DFT results

At the r²SCAN+rVV10 level, the reaction Al(Me2amd)3* → Al vacancy + Al(Me2amd)3(g) (Me2amd = N,N'-dimethylacetamidinate) at a top Al atom (originally bonded to 3 F and 3 O) on fluorinated α-Al₂O₃(0001) with 10.2 F/nm² (reconstructed surface, 1.37 nm² cell) (remark: not checked against measurements; a state may be metastable; the surface has many rebuilt forms, and lower ones may exist) shows an etch product desorption energy of 5.96 eV.

According to rev-vdW-DF2//r²SCAN+rVV10, the reaction Hf(CO)* + 4 F* → Hf vacancy + HfF4(CO)(g) at a top Hf atom (originally bonded to 6 F) on HfOF₂ (amorphous) (1.39 nm^2 surface supercell) (remark: not checked against measurements; a state may be metastable; one site of one small amorphous model) has an etch product desorption energy of 2.19 eV.

According to HSE06-D3(BJ)//r²SCAN+rVV10, the reaction Zn(acac)2* → Zn vacancy + Zn(acac)2(g) at a top Zn atom (originally bonded to 5 F) on ZnF₂ (101) (1.32 nm^2 surface supercell) (remark: not checked against measurements; a state may be metastable) has an etch product desorption energy of 3.01 eV.